DFT results

[r2SCAN + T-matrix and Boltzmann transport] zinc-blende GaAs [F-43m], Br on As's site, charge +2, no free-carrier scattering, 1e20 defects/cm³ (remark: this method missed its lab check on dopants that give free carriers): average defect scattering rate of 0.5 THz phonons from mass contrast alone = 5.6e-05 ns⁻¹, average defect scattering rate of 1 THz phonons from mass contrast alone = 0.0011 ns⁻¹, average defect scattering rate of 1.5 THz phonons from mass contrast alone = 0.0080 ns⁻¹, average defect scattering rate of 2 THz phonons from mass contrast alone = 0.058 ns⁻¹, average defect scattering rate of 3 THz phonons from mass contrast alone = 0.094 ns⁻¹, average defect scattering rate of 4 THz phonons from mass contrast alone = 0.036 ns⁻¹
[B3LYP-D4/C-PCM] the first intermediate in the aqueous cleavage of the Si-Si bond of Si(OSiH3)(SiH3)2-SiH3 (a cluster model of silicon under its native oxide) by F⁻, 3 further explicit waters, etchant at 1 mol/L, associative path; at this point: adduct: Si–Si distance to the leaving group = 2.350 Å, length of the new Si-F bond = 1.952 Å, entering group–reaction centre–leaving group bond angle = 88 degrees
[PBE0-D3(BJ)//ωB97X-D3(BJ)] gaseous SiH3(nPr), name: propylsilane (remark: not checked against measurements): vertical ionisation energy (VIE) = 10.45 eV, adiabatic ionization potential = 9.48 eV
[r2SCAN] HfO2:Mg (Pca2₁, 3.12% cation-site substitution, 1.56% of O sites vacant for charge balance), σ = 0, single SQS configuration, Hf31MgO63 (remark: not checked against measurements): bulk modulus (Voigt–Reuss–Hill average) = 213 GPa, G_VRH = 111 GPa
[r2SCAN+rVV10] Sc- and Ta-codoped o-HfO2 (Pca2₁), Sc at 6.25% and Ta at 6.25% of the cation sublattice, 0 GPa, Hf28Sc2Ta2O64 quasirandom supercell, single configuration, single domain, 1-axis on the long axis, 3-axis on the polarization vector as defined from cubic fluorite (remark: not checked against measurements): stiffness coefficient C11 = 402 GPa, stiffness coefficient C22 = 414 GPa, stiffness coefficient C33 = 404 GPa, stiffness coefficient C23 = 133 GPa, stiffness coefficient C13 = 116 GPa, stiffness coefficient C12 = 154 GPa
[rev-vdW-DF2] Ru(10-11): cyclo[C(CHCH3)CHCH(O)CHCH]* → cyclo[C(CCH3)CHCH(O)CHCH]* + H*: C–H distance in the transition state, breaking bond = 1.64 Å, ν‡ (magnitude of the imaginary frequency, fixed slab) = 783 cm⁻¹, net atomic Bader charges summed over the adsorbate in the transition state = -1.13 e, ZPE correction to Ea,fwd = -0.14 eV
[DD-PBE0 + transition-state theory with r2SCAN prefactors] H_i in a-In-Ga-Zn-O (In:Ga:Zn = 2:3:1), 174-atom model no. 1 (remark: a learned potential made the glass; the activation energy is too high, to judge by measurements): log10 of the defect diffusivity in cm²/s, charge +1, 100 °C = -18.2, log10 of the defect diffusivity in cm²/s, charge +1, 200 °C = -14.5, log10 of the defect diffusivity in cm²/s, charge +1, 300 °C = -12.1, log10 of the defect diffusivity in cm²/s, charge +1, 400 °C = -10.5
[PBEsol] Hf0.5Zr0.5O2 (Pca2₁) doped with Ce at 6.25% of the cation sublattice, (111) film with εxx = εyy = 0% in the film plane, one quasirandom Hf15Zr15Ce2O64 supercell, monodomain, index 1 for the long axis, index 3 for the polarization direction relative to fluorite (remark: not checked against measurements): stiffness coefficient C11 = 365 GPa, stiffness coefficient C22 = 381 GPa, stiffness coefficient C33 = 371 GPa, stiffness coefficient C23 = 131 GPa, stiffness coefficient C13 = 117 GPa, stiffness coefficient C12 = 148 GPa
[r2SCAN] V_O with 2 added H near the a-HfO2/a-InGa3Zn2O8 interface, within non-crystalline InGa3Zn2O8, 1.4 Å from interface no. 1 (remark: one site in one model; a metastable level in HSE06; the glass itself may hold the carrier; the passivant doesn't stay bonded at the defect; includes a wider rearrangement of the stack; the same calculation in HSE06 missed its lab check): Et − Ev (+3/+2), a-InGa3Zn2O8 = 0.01 eV, Et − Ev (+1/0), a-InGa3Zn2O8 = 1.63 eV
[HISS] Si-I, In–vacancy complex (In_{Si}–V_{Si}), spin-polarized, total moment 1 μB at charge state 0 and 2 μB at charge state -1 (remark: it has rearranged away from the named sites; the spin is unsure; such values missed their lab check): vertical emission energy for recombination of a conduction band electron with the defect in charge state 0 = 0.68 eV, optical ionization energy (vertical) for electron detrapping from charge -1 = 0.78 eV, Eem^vert (h⁺ capture, initial q = -1) = 0.64 eV, vertical optical ionization energy, hole to the valence band, initial charge state 0 = 0.73 eV
[ωB97M-V//ωB97X-D3(BJ)] gas-phase dissociation LaCl3(NHMe2)⁺ (in loosely held pieces) → LaCl2(NHMe2)⁺ + Cl (remark: not checked against measurements): dissociation energy at 0 K = 1.83 eV
[LAK ΔSCF on r2SCAN geometries] metal-insulator-metal structure with Pt(111) electrodes and an amorphous SiO2 dielectric, O atom (bonded to 2 Si at 1.61 to 1.62 Å with an angle of 169°; 4.9 Å into the amorphous SiO2 from the electrode's outer plane) in a stack (remark: atoms' shifts narrowly missed their lab check; one small model of the interface; the stack has a lower, rebuilt form; the shift's zero is unsure by a few tenths of an eV): O 1s BE shift (reference: mean peak position in amorphous SiO2, 3–5.5 Å from the metal) = 0.25 eV
[HSE06-D3(BJ)//r2SCAN+rVV10] Co native oxide surface model: wurtzite CoO(0001), 5.7 OH/nm², all bridging, reaction Ru(tmm)(CO)3 → C7H5O3Ru* + H* (by C-H scission, and then H2O leaves to the gas; Ru(tmm)(CO)3 = tricarbonyl(trimethylenemethane)ruthenium) at a full inhibitor layer of acetic acid (bound by AcOH + OH* → C2H3O2* + H2O; 5.7 per nm²), less one molecule per cell,, surface cell area 1.40 nm² (remark: not checked against measurements; from a constrained structure, not a true saddle; the highest top is that of the by-product's leaving; the true top may be higher): apparent barrier (transition state vs. separated reactants) = 1.50 eV, activation barrier from the adsorbed state = 2.18 eV, energy of an earlier top, at which the bonds change (relative to the separated reactants) = 0.62 eV
[harmonic transition-state theory on optB88-vdW//rev-vdW-DF2] reaction O2* → 2 O* on Ru/Si-terminated CsCl-type RuSi(110) precovered with 13.4 O per nm², supercell area of 0.97 nm² (remark: the same calculation in rev-vdW-DF2 missed its lab check on clean surfaces' barriers; the layer has a lower arrangement that the search missed; the surface itself rearranges; the layer rearranges into a higher form than its reference, and a lower one may exist; may include a further rebuilding of the surface; the path may rise further; any barrier to entering the layer is left out; only an estimate, as no saddle converged): log10(reaction probability per collision from the gas) at 300 °C, site blocking by the layer ignored = 0.0
[DD-r2SCAN] monoclinic ZrO2 [P2_1/c, monoclinic], Ir at the Zr position (Ir_{Zr}), most stable geometry for each charge state (remark: the spin is unsure; the supercell may bias an open shell's anisotropy; not checked against measurements): dΔE_f/dε for (001) in-plane biaxial strain (positive in tension), q = +1, εF = 0 at the VBM = 160 meV/%, linear coefficient of E_f(ε) for uniaxial stress in the [100] direction, ε > 0 in tension, charge state +1, εF at the VBM = 41 meV/%
[r2SCAN] B3 AlAs, B diffusing interstitially, path: the lowest for long-range travel, charge +1 (remark: a rival form or path lies close; not checked against measurements): ΔVm (> 0 if the migration barrier rises under compression) = -10.3 Å^3, minimum ∂Em/∂ε_biax over orientations, (001) plane, tensile strain positive = 36 meV/%, dE_m/dε for in-plane biaxial strain, (001) plane (ε > 0 in tension, max. over orientations) = 59 meV/%, lower limit over orientations of the slope of hopping barrier versus tensile strain, uniaxial loading along [110] = 14 meV/%, max. dE_m/dε over orientations (uniaxial stress ∥ [110], tensile ε > 0) = 29 meV/%